Q: What does r2SCAN give for WInO4 in P2/c?
A: The calculated VBM–CBM gap is 0.0 eV.

Task: estimate the r2SCAN result for AuBaP in P63/mmc.
Answer: calculated VBM–CBM gap 0.0 eV

Task: estimate the rev-vdW-DF2 result for spinel zinc thioaluminate.
Answer: calculated VBM–CBM gap 2.4 eV
Measurements on it find a band gap of 3.42 eV (spinel).

Q: What does HSE06 give for FeAs4 in C2221?
A: The calculated VBM–CBM gap is 1.5 eV.